First-principles data

Within harmonic phonons in HSE06 (as a correction to r2SCAN's), monoclinic MgPa2O6 (C2/c, No. 15) (element: Mg) is found to have a lowest optical phonon at Γ (negative if imaginary) by HSE06 of -97 cm⁻¹, a highest phonon at Γ without the LO shift by HSE06 of 700 cm⁻¹, a lowest phonon among the waves that double the cell (negative if imaginary) by HSE06 of -120 cm⁻¹, a most imaginary phonon (negative, or 0 if there is none) by HSE06 of -120 cm⁻¹ and a top of the phonon spectrum by HSE06 of 710 cm⁻¹.